Calculated properties

Formula & Case & Theory & Remark & Mo–Cl distance in the transition state, breaking bond [Å] & net charge on the adsorbate at the saddle point (Bader partitioning) [e] & Zero-point energy correction to the forward activation energy [eV] \\
\hline
MoOCl$_3$* → MoOCl$_2$* + Cl* on Mo(110) precovered with 10.7 CO/nm² & 1.12 nm² of surface per periodic cell & rev-vdW-DF2 & the saddle has no imaginary mode on a rigid slab & 3.21 & -0.81 & 0.00 \\